DFT results

crystal & space group & case & functional & remark & result \\
\hline
CdCl2-type CoCl2 & R-3m & sheet, 3 layers & r2SCAN meta-GGA & - & maximum spin magnetic moment on a single atom 2.560 μ_B \\
Ca2MnN3 & #2 & - & HSE06 hybrid DFT & - & maximum spin magnetic moment on a single atom 0.861 μ_B \\
VSn4S5Se5 & #156 & neutral Sn monovacancy (site 3 of 4), cell size N_atoms = 45 & BEEF-vdW & doubtful: the cells may differ in a second way, such as a distortion that only some of them made, so their differences needn't come from the stated change & maximum spin magnetic moment on a single atom 1.576 μ_B \\
barium iron tantalate (Ba2FeTaO6) & #225 & - & rMS-RPBEl & not the ground state; doubtful: the cells may be in different spin or electronic states, so their differences needn't come from the stated change & maximum spin magnetic moment on a single atom 0.860 μ_B \\
LiGdS2 & #166 & - & HSE06 hybrid DFT & - & maximum spin magnetic moment on a single atom 6.863 μ_B \\
NiAl2O4 & Imma & - & r2SCAN meta-GGA & - & maximum spin magnetic moment on a single atom 1.642 μ_B \\
BaLaNiRuO6 & #82 & - & r2SCAN+rVV10 & - & maximum spin magnetic moment on a single atom 1.773 μ_B \\
α-lithia & - & Ge incorporated on the O sublattice, 1 in every 16 substituted & DFT (PBEsol) & doubtful: two programs disagree under PBEsol & maximum spin magnetic moment on a single atom 0.431 μ_B \\
(010) Ag3MnF7 surface & #8 & 10.6 Å thick layer & HSE03 & - & maximum spin magnetic moment on a single atom 2.698 μ_B \\
NaErCl4 & #13 & - & PBEsol+SOC & - & maximum spin magnetic moment on a single atom 2.674 μ_B; magnitude of the largest atomic orbital magnetic moment 3.136 μ_B \\
β-BiFeO3 & Pnma & (100) surface, 8.3 Å film & HSE06 hybrid DFT & not the ground state; doubtful: the result may have an error that comes from the set-up or the analysis & maximum spin magnetic moment on a single atom 4.170 μ_B \\
(100) Na3CrO4 surface & #121 & 7.5 Å thick layer & r2SCAN meta-GGA & - & maximum spin magnetic moment on a single atom 1.565 μ_B \\